| crystal | symmetry | system | expt. | method | remark | result |
|---|---|---|---|---|---|---|
| CaLa3In12 | P4/mmm | neutral La interstitial, 32-atom cell | - | DFT (PBEsol) | doubtful: a label or description may not fit the structure that was computed | density of states within about 0.4 eV of the Fermi level 0.508 states/eV per atom |
| Mg4La5Al | P4/mmm | (110) surface, 8.2 Å film | - | HSE12s | - | density of states within about 0.2 eV of the Fermi level 0.766 states/eV per atom |
| Ga₇P₃AsSb₃ | P1, triclinic | neutral Ga-site vacancy (VGa) (site 2 of 7), 42-atom host supercell, chemical potentials taken from the elemental phases | - | DFT (PBEsol) | doubtful: it relaxed to a cell whose proportions differ from the given one's by over 8% | formation energy 2.3 eV |
| Ir₇Rh₃ | C2/m, monoclinic | - | - | MACE-MPA-0 (machine-learned potential) | - | lowest optical phonon at the zone centre (negative if imaginary) 111.1 cm⁻¹ |
| L12 PdCu₃ | - | - | a = 3.722 Å (L1_2) | DFT (r2SCAN) | - | lattice constant a 3.672 Å |
| Cs₃RbK₂Sb₂ | P3m1, trigonal | (112̄0) surface, 15.4 Å thick film | - | DFT (PBEsol) | - | surface energy 0.2 J/m2 |
| sodium bifluoride (NaHF₂) | Pnnm, orthorhombic | (0 0 1) surface, 6.9 Å thick film | - | DFT (LDA) | doubtful: it includes the strain energy of another functional's geometry | surface energy 0.5 J/m2 |
| InGa₅N₂As₄ | Pm, monoclinic | Sb substitutional on As (SbAs) (site 3 of 4), 1/8 substitution | - | hybrid DFT (HSE06) | doubtful: it includes the strain energy of another functional's geometry | substitution energy 0.9 eV |
| TiVInC | P6₃mc, hexagonal | neutral Ti self-interstitial (Tiᵢ), 32-atom host supercell | - | DFT (PBEsol) | - | density of states within about 0.4 eV of the Fermi level 0.578 states/eV per atom |
| Sn₄SbP₂ | R3̄m, rhombohedral | Al substitutional on Sn (AlSn) (6-fold site), 1/16 substitution | - | PET-MAD-S 1.6 (machine-learned potential) | - | substitution energy -0.1 eV |
| MgPtAl | Pnma | neutral Mg vacancy, 24-atom cell | - | hybrid DFT (HSE06) | - | density of states within about 0.4 eV of the Fermi level 0.308 states/eV per atom |
| LiLuRhSb | Imm2 | - | - | PBE0+SOC | - | volume 17 Å³/atom |
| HgSnSe | P3m1, trigonal | (112̄0) surface, 10.3 Å thick film | - | DFT (LDA) | - | electron affinity 3.9 eV |
| EuAg₂Si₂ | Fmmm, orthorhombic | - | - | TASK | - | magnetic moment 1.4 μB/atom |
| Al₆AsSb₅ | C2, monoclinic | - | - | DFT (PBEsol) | - | volume 28 Å³/atom |
| Zr₃S₄Se₂ | P3̄m1, trigonal | neutral S-site vacancy (VS) (site 1 of 2), 36-atom host supercell, chemical potentials taken from the elemental phases | - | r2SCAN+D3(BJ) | - | formation energy 4.3 eV |
| Ge₂SbTe₄ | P1̄, triclinic | Se substitutional on Te (SeTe) (5-fold site), 1/20 substitution | - | hybrid DFT (HSE06) | - | density of states within about 0.4 eV of the Fermi level 0.319 states/eV per atom |
| Ca₂IrNi₄Sb₃ | C222, orthorhombic | - | - | r2SCAN+rVV10 | - | density of states within about 0.4 eV of the Fermi level 0.801 states/eV per atom |
| Ra₂SrPtO₆ | Fm3̄m, cubic | (1 1 0) surface, 6.1 Å thick film | - | DFT (PBEsol) | - | work function 3.9 eV |
| Ca₂YAg | P4mm, tetragonal | (1 1 0) surface, 12.9 Å thick film | - | MGGAC | - | work function 3.0 eV |
| WCr₃ | - | (110) film, thickness of about 8 Å, with substitution of the outermost Cr by Fe | - | DFT (r2SCAN) | doubtful | density of states within about 0.2 eV of the Fermi level 0.497 states/eV per atom; spin polarisation near the Fermi level -25.67 %; largest spin moment on one atom 3.078 μB |
| Mg3Ag2Al7 | R-3m | - | - | DFT (LDA) | - | density of states within about 0.4 eV of the Fermi level 0.337 states/eV per atom |
| AgCd₂GaS₂Se₂ | Pm, monoclinic | Zn substitutional on Ga (ZnGa), 1/4 substitution | - | hybrid DFT (HSE06) | - | substitution energy 0.1 eV |
| Mg₃Rh₃In | R3̄m, rhombohedral | - | - | BLYP | - | density of states within about 0.4 eV of the Fermi level 0.293 states/eV per atom |
| YCu2Zn | Pnma | neutral Cu vacancy (9-fold site), 32-atom cell | - | DFT (r2SCAN) | - | density of states within about 0.4 eV of the Fermi level 0.509 states/eV per atom |
| Mg₃PdAl | Pmmn, orthorhombic | - | - | DFT (PBEsol) | - | density of states within about 0.4 eV of the Fermi level 0.368 states/eV per atom |
| V₅BGe₃ | P6₃/mcm, hexagonal | Cr substitutional on vanadium (Cr(V)) (8-fold site), 1/20 substitution | - | PET-OMat-S (machine-learned potential) | - | substitution energy 0.6 eV |
| NbMo5Pt2 | P-4m2 | - | - | DFT (r2SCAN) | - | density of states within about 0.4 eV of the Fermi level 1.015 states/eV per atom |
| Ti10Zn8AlGa | I4/mmm | - | - | DFT (PBEsol) | - | bulk modulus 123 GPa |
| chalcopyrite copper gallium telluride | - | Bi substitutional on Cu (BiCu), 1/8 substitution | CuGaTe2 (I-42d): band gap 1.24 eV (300 K, p-type) | OFR2 | - | calculated widest gap near the Fermi level 0.307 eV; calculated gap between filled and empty levels 0.000 eV |
| Ti₂Sn₂SSe₇ | Cm, monoclinic | sheet, 2 ML | - | DFT (LDA) | - | density of states within about 0.2 eV of the Fermi level 0.256 states/eV per atom |
| La₆GeBi₂Te₃ | C2/m, monoclinic | - | - | vdW-DF2 | - | density of states within about 0.4 eV of the Fermi level 0.459 states/eV per atom |